First-principles data

When Ca2Mn2SbAsH2 in P4mm (1 + 1 superlattice) is calculated with SevenNet-l3i5 (machine-learned potential) (remark: not the ground state; doubtful: it relaxed to a cell whose proportions differ from the given one's by over 8%), the volume is 19 Å^3/atom.

We ran PET-OMat-S (machine-learned potential) on CoPt₄Rh in Cmmm ((1,1) superlattice) and found that its volume is 15 Å^3/atom.

When AsB₂P in P-4m2 ((3,3) superlattice) is calculated with r²SCAN, the volume is 13 Å^3/atom.

When NOTi₂ in P4/mmm is calculated with GGA-PBEsol, the volume is 9 Å^3/atom.

We ran GGA-PBEsol on NiPtSc₃Ti in Pmma ((2,2) superlattice) and found that its volume is 17 Å^3/atom.

We ran vdW-DF3-opt2 on CNZr₂ in P4/mmm ((1,1) superlattice) and found that its volume is 12 Å^3/atom.

We ran GGA-PBEsol on MgZnC in P4/nmm (3 + 3 superlattice) and found that its volume is 12 Å^3/atom.

We ran r²SCAN on TiCo2CuAlGa in Pmc21 (2 + 2 superlattice) and found that its volume is 12 Å^3/atom.